[DFT-r2SCAN] amorphous In-Zn oxide (In:Zn = 1:1), Zn atom (bonded to 4 O; 2.59 Å from the defect) at an O vacancy holding two H (charge +2; as one H on metal and a hydroxyl; the missing O was bonded to 3 In and 1 Zn; nearest metals Zn at 1.8 Å, In at 2.2 Å, In at 2.3 Å, In at 2.8 Å and In at 3.0 Å) (remark: such values missed their lab check; a learned potential made the glass): quadrupole coupling C_Q of ⁶⁷Zn = 17.0 MHz, field-gradient asymmetry η = 0.88
[PBEsol ΔSCF on r2SCAN+rVV10 geometries] buckled-dimer Si0.5Ge0.5(100)p(2×2) surface without adsorbates, Cl atom (bonded to Si of the surface) of reacted SiH2Cl2 (split into ClH2Si (on Ge) and Cl (on Si)), coverage 0.82 per nm² (remark: not checked against measurements; one random arrangement of the alloy; other products may be lower): core-level Cl 2p3/2 binding-energy shift (relative to Cl bonded to Si in gaseous SiH2Cl2) = -2.59 eV
[LAK with a full core hole on r2SCAN geometries] amorphous In-Zn oxide (In:Zn = 5:1), O atom (of a hydroxyl; neighbours In at 2.20 Å (which has 6 O), In at 2.23 Å (6 O), In at 2.29 Å (6 O); H at 0.995 Å; 1.0 Å from the defect) at interstitial H (charge +1; as a hydroxyl; nearest metals In at 2.6 Å, In at 2.7 Å, In at 2.7 Å, In at 2.8 Å and In at 3.0 Å), 1 eV broadening, energy scale calibrated to ZnO's measured peak (remark: not checked against measurements; a learned potential made the glass): peak cross-section of the O K-edge absorption (1st of 2 peaks) = 0.86 Mb, peak cross-section of the O K-edge absorption (2nd of 2 peaks) = 1.35 Mb
[r2SCAN molecular dynamics] bare TiN(100), one impact of a neutral 25 eV F atom, incident along the normal, on a line that passes 1.08 Å from N at the top and 1.12 Å from Ti 0.2 Å below the top, slab at 0 K, depths below the host's highest atom, negative above it (remark: one trajectory, not a mean): gain in potential energy (at 29.6 fs) = 9.55 eV, gain in potential energy (at 47.2 fs) = 15.08 eV, gain in potential energy (at 118.1 fs) = 10.12 eV, gain in potential energy (at 197.5 fs) = 9.86 eV, gain in potential energy (at 291.1 fs) = 5.02 eV, gain in potential energy (at 399.5 fs) = 5.38 eV
[rev-vdW-DF2] Mn substitution at Mo paired with a neighbouring H adatom, free-standing 2D 2H-MoTe2 (remark: the same atoms are lower as another defect; its spin or shape changed in this method; not checked against measurements): formation energy when neutral (from α-Mn, H2 gas and bcc Mo) = 2.02 eV
[rev-vdW-DF2 + harmonic transition-state theory] migration of the B atom deeper into Ru at its (10-11) surface, 1.5 B atoms/nm², from its most stable site on the surface to that up to 2.15 Å deep (remark: not checked against measurements): log10 of the rate constant in s⁻¹ (200 °C) = -6.6, log10 of the rate constant in s⁻¹ (300 °C) = -3.1, log10 of the rate constant in s⁻¹ (400 °C) = -0.7
[DFT-HSE06] fluorine incorporated in place of oxygen in the amorphous InGaZnO4 network, mean over 10 sites with 1 In + 1 Ga + 1 Zn around the defect's anion (remark: a learned potential made the glass; not checked against measurements; a lower hop is often missed; one hop doesn't show how mobile it is; the sites that gave a value needn't be typical): lowest single-hop barrier (charge +1, F moves to another place) = 1.97 eV
[r2SCAN + transition-state theory with a kT/h prefactor] SiO2 on (110) silicon, Si dangling bond (backed by three Si, a centre of the Pb family) near the interface, 0.9 Å into the Si from interface 1, total charge 0, reaction: Si• + NH3 → Si-NH2 + H (remark: one path at one site in one model; the bonds that change differ from those named; the released atom ends up bonded, not free; the products have a lower arrangement; not checked against measurements): log10 of the zero-point-corrected reverse rate per second (at 125 °C) = 10.9, log10 of the zero-point-corrected reverse rate per second (at 400 °C) = 12.0
[DFT-r2SCAN] chlorine on the nitrogen site in an amorphous HfO2/amorphous SiO2 stack between TiN(001) electrodes with 1.7 excess oxygen atoms per nm², in the electrode's outer plane at interface 1 (with the amorphous HfO2), at a site bonded to 5 Ti, 8.6×10¹³ per cm² (remark: one site in one model; not checked against measurements): formation energy at the electrode's Fermi level (against Cl2 molecules and N2 molecules) = 2.01 eV
[harmonic transition-state theory on rev-vdW-DF2] surface dissociation step AlHF2* + * → AlHF* + F* on Al/Ru-terminated RuAl(110) (remark: this method missed its lab check on barriers): log10 of the forward rate constant in s⁻¹ (200 °C) = 8.0, log10 of the forward rate constant in s⁻¹ (300 °C) = 8.9, log10 of the forward rate constant in s⁻¹ (400 °C) = 9.6, log10 of the backward rate constant in s⁻¹ (300 °C, per site at unit coverages) = 12.6, log10 of the reaction probability per collision from the gas (300 °C) = 0.0
[RPBE on rescaled PBEsol geometries] cubic molybdenum (Mo) (space group Im-3m), Pt solute atom at the (110) surface, unreconstructed, with the step along [1-11], on the vicinal (5 4 -1) surface with terraces 11.5 Å wide, one Pt per 8.1 Å of step, relative to Pt in place of a top-layer Mo atom in the terrace's middle (remark: not checked against measurements): site energy (in place of a step-edge Mo atom) = -0.24 eV, site energy (in place of a top-layer Mo atom at the step's foot) = 0.55 eV, site energy (attached to the step as an adatom, with the extra Mo atom at the bulk's energy) = -0.06 eV, site energy (as an adatom on the terrace, with the extra Mo atom at the bulk's energy) = 0.20 eV
[PBEsol on HSE06 geometries] w-aluminum nitride, complex of the Al vacancy and S on the N site, charge +1, spin 3/2, about Cs symmetry, nucleus: Al with 4 N at 1.88 to 1.90 Å, 1.9 Å from the atom with the most spin, mean of 2 alike (remark: the ground state is unsure): quadrupole coupling eQVzz/h of ²⁷Al = 4.05 MHz, net spin on the atom (in its Voronoi cell) = 0.004 electrons
[r2SCAN+rVV10//rev-vdW-DF2] Ta(CO)2/ε-TaN(10-11) (N-terminated surface) (remark: the same calculation in rev-vdW-DF2 missed its lab check): formation energy (against Ta(s), CH4(g), H2O(g) and H2(g)) = 1.48 eV
[ωB97M-V/SMD//B3LYP-D4] Si(SiH3)F2-H + H2O2 + HCl reaction in water oxidizing the Si-H bond (silicon cluster model), 3 further explicit waters, etchant at 1 mol/L, its parts already together, multistep oxidation (remark: this method missed its lab check): Gibbs energy barrier at 25 °C (largest rise from the reactants or any minimum reached first) = 102.5 kJ/mol, log10 of the Eyring rate per bond in s⁻¹ (25 °C, 1 mol/L of preassociated etchant) = -5.2
[r2SCAN ΔSCF on r2SCAN+rVV10 geometries] adsorbate-free hexagonal La2O3(0001), C atom (in C3H9Si; bonded to 3 H and Si; one of 3 alike) of reacted SiMe3Cl (split into C3H9Si (on O) and Cl (on La)), coverage 0.83 per nm² (remark: not checked against measurements; other products may be lower): initial-state part of the C 1s shift (relative to C bonded to 3 H and Si in gaseous SiMe3Cl) = -0.06 eV
[harmonic transition-state theory on RPBE//rev-vdW-DF2] reaction Ni(dmap)2* → Ni(CH3N(CH3)CH2C(CH3)O)(dmap)* + H* on Al/Ni-terminated NiAl(110) precovered with 12.2 Al per nm², 1.64 nm² cell, dmap: 1-dimethylamino-2-propoxide (remark: only an estimate, as no saddle converged; may be too fast, as any rise to the separated fragments isn't counted; further bonds break past the saddle): log10 of the forward rate constant in s⁻¹ (200 °C) = 1.7, log10 of the forward rate constant in s⁻¹ (300 °C) = 3.9, log10 of the forward rate constant in s⁻¹ (400 °C) = 5.5, log10 of the reaction probability per collision from the gas (300 °C) = -9.8